DFT results

| formula | case | theory | remark | result |
|---|---|---|---|---|
| m-HfO2 | O-site C (C_O), at the O site with 3 Hf neighbors (average distance 2.08 Å), spin moment 0 μB in the +2 charge state and 1 μB in the +1 charge state, with the +2 charge state in a metastable structure | DFT-HSE06 | one charge is never the lowest (negative U); the spin is unsure; a lower electronic state was found; such energies were too low in their lab check | vertical emission energy for radiative electron capture at charge state +2 1.74 eV; vertical defect-to-conduction-band transition energy, initial charge +1 4.21 eV |
| Si | Zr in an interstitial position (Zr_i), net magnetization 2 μB (q = +2), 3 μB (q = +1) | DD-r2SCAN | the spin is unsure; such values missed their lab check | vertical emission energy for radiative electron capture at charge state +2 0.85 eV; vertical defect-to-conduction-band transition energy, initial charge +1 1.00 eV; Eem for hole capture at q = +1 (vertical, if radiative) 0.15 eV; optical ionization energy (vertical) for hole detrapping from charge +2 0.30 eV |